DFT results

r2SCAN on r2SCAN+rVV10 geometries gives a Si atom (in C5H15N2Si; bonded to 2 N and C, and to O of the surface) of the adsorbed product of the step O-H* + SiMe2(NMe2)2 → O-SiMe(NMe2)2* + CH4 on SiO2(101) (α-cristobalite, single SiOH: 4.9 nm⁻²) (surface coverage 0.61 nm⁻²) (remark: the product may have lower forms) a Bader atomic charge q(Si) in the electronic ground state of 3.04 e, a Bader charge on core-ionised Si, counting the hole's positive charge of 2.84 e and an adsorbate Bader electron gain in the core-hole state (overstates charge transfer) of 0.20.